{"formula": "H3PO4-assisted aqueous hydrolysis of the B-N bond in the boron nitride cluster model B(OH)2-NHBH2", "case": "1 M etchant, 3 more waters treated explicitly, associative channel", "xc": "ωB97M-V/SMD//B3LYP-D4", "remark": "this method missed its lab check", "electronic energy of the first intermediate relative to the separated reactants (adduct) [kJ/mol]": 1.0}
{"formula": "Zn-O bond-breaking step in the etching of In, Ga, Zn or Sn oxide (e.g. IGZO or ITO, modeled by the Zn(OH)(H2O)2-OZn(OH)(H2O)2 cluster) by aqueous HF2⁻", "case": "with 3 extra explicit water molecules and 1 M etchant, route where the new group first attaches to the metal", "xc": "ωB97M-V/SMD//B3LYP-D4", "remark": "this method missed its lab check; includes the metal's uptake of water; the metal may hold too few waters; forms with a further bridge, which can be much lower, were left out", "electronic energy of the first intermediate relative to the separated reactants (with the bond whole and a new group other than water on the metal) [kJ/mol]": -126.1, "electronic energy of the second transition state relative to the separated reactants (Zn-F forms) [kJ/mol]": -97.6, "electronic energy of the second intermediate relative to the separated reactants (with the bond whole and a new group other than water on the metal) [kJ/mol]": -118.9, "electronic energy of the third transition state relative to the separated reactants (Zn-O forms and Zn-O breaks) [kJ/mol]": -79.7}